Sn2SSe3 [Cm], sheet, 1 layer / PBE+D3(BJ) (remark: doubtful) / m$_e$*: 0.33 m_e
monoclinic ordered Ge$_{1.5}$Sn$_{1.5}$N$_4$ [Pm, #6] / PBE / m$_e$*: 0.14 m_e
orthorhombic ordered Sn$_{0.5}$Ge$_{0.25}$Si$_{0.25}$O$_2$ [Imm2, #44] / LDA / m$_e$*: 0.25 m_e
monoclinic NbTaScYO$_8$ [P2, #3] / PBE (remark: doubtful) / m$_e$*: 2.59 m_e
tetragonal PbSnZr$_2$Ba$_4$O$_{12}$ [I4/mmm, #139] / r2SCAN / m$_e$*: 0.30 m_e
triclinic Sn$_3$MgGe$_2$Si$_2$N$_8$ [P1, #1] / PBE / m$_e$*: 0.69 m_e
Pb2LaPO6 [Fm-3m] / PBEsol / m$_e$*: 0.31 m_e
monoclinic ordered Sc$_{0.4}$In$_{0.2}$Al$_{0.2}$Ga$_{0.2}$N [C2/m, #12] / LDA (remark: doubtful) / m$_e$*: 0.38 m_e
monoclinic Al$_3$Ga$_2$InAs$_2$P$_4$ [Cm, #8] / LDA / m$_e$*: 0.18 m_e
monoclinic ordered TaBr$_{2.5}$Cl$_{1.5}$ [Cm, #8] / r²SCAN+SOC / m$_e$*: 1.94 m_e
monoclinic ordered BiSbTe$_{2.75}$Se$_{0.25}$ [Pm, #6] / r²SCAN+D3(BJ) (remark: doubtful: the gap is so narrow that the bands may be inverted) / m$_e$*: 0.24 m_e
β-zirconium nitride chloride / r2SCAN / m$_e$*: 0.81 m_e